Computed values

crystal & space group & case & method & remark & volumetric strain [%] \\
\hline
Pt3Cu4 & R3m & at 3 GPa & DFT (r2SCAN) & - & -1.392 \\
Mo$_{2}$IrO$_{6}$ & No. 164 & under 5 GPa & DFT (r2SCAN) & not the ground state & -1.622 \\
GeSn$_{2}$Zn$_{3}$O$_{6}$ & No. 99 & under 2 GPa & r²SCAN+rVV10 & - & -5.115 \\
Zn5HgSe3Te3 & P3m1 & at 1.5 GPa & DFT (r2SCAN) & - & -2.658 \\
Ta$_{2}$WMoN$_{4}$ & No. 156 & under 2 GPa & DFT (r2SCAN) & - & -0.554 \\
Fe2Pt & P-3m1 & at 10 GPa & DFT-PBEsol & - & -4.196 \\
In4NPAs2 & P3m1 & at 1 GPa & DFT (r2SCAN) & - & -1.396 \\
La$_{2}$BiAs & No. 123 & under 1 GPa & DFT (r2SCAN) & - & -1.639 \\
Al$_{7}$PAs$_{2}$Sb$_{4}$ & No. 160 & under 2 GPa & hybrid DFT (HSE06) & - & -2.879 \\
1T-VSe2 & P-3m1 & at 1.5 GPa & rVV10 & - & -3.514 \\
MoCo2Ti & I4/mmm & at 10 GPa & DFT (r2SCAN) & - & -3.947 \\
C$_{2}$HgN$_{2}$ & No. 122 & under 6 GPa & HSE06+D3 & - & -22.45 \\
layered LiNiO$_{2}$ & No. 166 & under 8 GPa & DFT (r2SCAN) & - & -4.910 \\
Rh$_{5}$Ni$_{2}$ & No. 139 & under 4 GPa & DFT-PBEsol & - & -1.456 \\
K$_{2}$MgCl$_{2}$I$_{2}$ & No. 139 & under 1.5 GPa & hybrid DFT (HSE06) & - & -6.819 \\
Co2PdGeSi2 & P4/mmm & at 6 GPa & DFT (r2SCAN) & - & -3.082 \\
SnSi$_{6}$C$_{2}$Ge$_{5}$ & No. 160 & under 6 GPa & DFT (r2SCAN) & - & -5.501 \\
SbO$_{2}$IF$_{8}$ & No. 14 & under 8 GPa & r²SCAN+D3(BJ) & doubtful & -18.78 \\
C$_{6}$F$_{8}$O$_{4}$ & No. 2 & under 3 GPa & rVV10 & - & -13.32 \\
SrMnBi$_{2}$ & No. 119 & under 1.5 GPa & DFT-PBEsol & - & -3.630 \\
Zr$_{4}$S$_{5}$Se$_{2}$Te & No. 156 & under 8 GPa & r²SCAN+D3(BJ) & - & -13.74 \\
GdSc$_{2}$ZnN & No. 123 & under 2.5 GPa & DFT-PBEsol & - & -2.349 \\
2H-WTe$_{2}$ & - & under 3 GPa & r²SCAN+rVV10 & - & -6.233 \\
Sr$_{2}$CuZn$_{2}$Sb$_{3}$ & No. 194 & under 0.5 GPa & DFT (r2SCAN) & - & -0.996 \\
HfAu$_{2}$ & No. 139 & under 3 GPa & DFT (r2SCAN) & - & -1.673 \\
Mn$_{2}$PtPdNi$_{2}$ & No. 123 & under 2 GPa & DFT-PBEsol & - & -1.056 \\
CoCu & No. 164 & under 15 GPa & DFT-PBEsol & - & -6.319 \\
1T-MoS$_{2}$ & No. 164 & under 4 GPa & r²SCAN+D3(BJ) & - & -6.397 \\
Mn$_{2}$NiMoO$_{6}$ & No. 146 & under 8 GPa & DFT (r2SCAN) & doubtful & -3.802 \\
Cr$_{2}$Co$_{3}$ & No. 139 & under 5 GPa & DFT-PBEsol & - & -1.675 \\
Nb5Mo3 & P4/mmm & at 5 GPa & DFT (r2SCAN) & - & -2.242 \\
GeC & P3m1 & at 4 GPa & hybrid DFT (HSE06) & - & -1.938 \\